Computed values

formula  system  functional  remark  ΔE of the final state (reference: passivated site alone at q = 0 and free HF) [eV]  reaction energy from isolated reactants to isolated products [eV]
Ge3≡Ge• dangling bond near the HfO$_{2}$/Ge(001) interface  0.7 Å into the Ge from interface 2, the lower (001) face of Ge against HfO2, total charge 0, reaction: Ge-H + HF → Ge-F + H2  HISS  one path at one site in one model; an end point may not be fully relaxed; not checked against measurements  -0.26  -0.33